Task: estimate the PBE result for AgMn₃F₁₀ (silver manganese fluoride) [C2/m, No. 12].
Answer: D_calc 3.82 g/cc, energy relative to competing phases 6 meV per atom and cohesive energy (E_coh) 4.08 eV/atom

Q: What does HSEsol give for BaMg2CdTe4 [I-42m]?
A: The computed bandgap energy is 1.70 eV.

Task: estimate the r2SCAN result for Cr₂F₇ (chromium fluoride) [Imma, No. 74].
Answer: cell volume per atom 13.4 Å³ per atom

Q: What does PBE give for TaW₂Co₃P₃ (tantalum tungsten cobalt phosphide) [Amm2, No. 38]?
A: The cell volume per atom is 12.5 Å³ per atom.